Calculated properties

- Li-Ru-Ga compound LiRuGa2, film, in (110) orientation,, about 11 Å thick, with indium in place of the outermost gallium: DFT (LDA) DOS within ~0.2 eV of EF 0.526 states/eV per atom
- lutetium monosulfide (10-10) in P63/mmc, #194, thickness t = 12.5 Å: vdW-DF2 work function Φ 3.4 eV
- Pt-Cu-Al compound Pt2CuAl6 in P-3m1, #164: PET-MAD-S 1.6 (machine-learned potential) formation energy per atom -0.7 eV per atom
- Hf2ZrS3Se3 in P3m1, #156: PET-OMat-S+D3(BJ) (machine-learned potential) elastic stiffness constant C44 15.14 GPa, VRH Poisson's ratio 0.223
- hafnium zirconium nickel phosphide (HfZrNiP) in P21/m, #11: PET-OMat-S (machine-learned potential) bulk elastic modulus 156 GPa
- lutetium aluminum gallium oxide (LuAl2GaO6) in Cm, #8: MACE-MPA-0+D3(BJ) (machine-learned potential) formation energy per atom -3.1 eV per atom
- Ti-Cu-Al compound Ti3Cu2Al in Pmmn, #59: EAM (force field) (remark: doubtful: it relaxed to a cell whose proportions differ from the given one's by over 8%) bulk elastic modulus 82 GPa
- Ga3AlN2P2 in P3m1: DFT-PBEsol lattice parameter along the a axis 3.502 Å, cell length c 11.65 Å